DFT results

Task: estimate the HSE result for Ag6AsPS8 (Pm) (-1.6% uniaxial strain along [100]).
Answer: unit-cell parameter a 6.521 Å, b-axis length 7.866 Å, c-axis length 6.984 Å, density 4.679 g/cm3, mean NN distance 2.277 Å and shortest S–X distance (X in the first shell) 2.047 Å

Q: What does r²SCAN give for tetragonal SnSi2Ge3 (I-4m2, no. 119) (-2% uniaxial strain along [001])?
A: The unit-cell parameter a is 4.071 Å, the c-axis length is 16.90 Å, the density is 4.657 g/cm3, the mean NN distance is 2.448 Å, the shortest Ge–X distance (X in the first shell) is 2.418 Å and the maximum distance from Ge to its first-shell neighbors is 2.585 Å.